First-principles data

NaLiTeF6 in #102 by DFT-r2SCAN => basal-plane hole effective mass 4.3 m_e, effective mass of holes in the c direction 44 m_e
GeV2I6 in #12 by r2SCAN+U+rVV10 => ⟨V_Bader⟩(Ge) 18.8 Å^3, ⟨V_Bader⟩(V) 13.5 Å^3, ⟨V_Bader⟩(I) 42.9 Å^3
La4NiO8 in #65 by r2SCAN+U => CBM effective mass 3.50 m_e
BaGa2Ge2O8 in #15 by DFT-r2SCAN => electric field gradient Vzz at Ba -7.34 ×10²¹ V/m², ηQ(Ba) 0.58, magnitude of CQ(Ba) 41.9 MHz, highest-frequency Ba NQR line 22.1 MHz
BiAlS2 in #15 by DFT-r2SCAN => single-crystal elastic constant C44 39.3 GPa, single-crystal elastic constant C55 11.7 GPa, single-crystal elastic constant C66 8.9 GPa, single-crystal elastic constant C15 24.4 GPa, single-crystal elastic constant C25 -8.1 GPa, single-crystal elastic constant C35 -8.4 GPa
Ba2Pt4Ga3Bi in #115 by DFT-r2SCAN => hyperbolic window width 0.00 eV, ⟨ε2^inter⟩ (800–2500 nm) 38
Ti6VRu5 in #71 by DFT-r2SCAN => ρλ along the worst axis 24.8 ×10⁻¹⁶ Ω m²
Pd14AgAl in #38 by DFT-r2SCAN => electric field gradient Vzz at Ag 4.70 ×10²¹ V/m², ηQ(Ag) 0.07, electric field gradient Vzz at Al 0.82 ×10²¹ V/m², ηQ(Al) 0.97, magnitude of CQ(Al) 2.89 MHz, highest-frequency Al NQR line 0.768 MHz